When monoclinic Rb₃AsBr₆ (space group P2₁/c, monoclinic) is calculated with DFT-HSE06, the theoretical band-gap energy is 3.87 eV.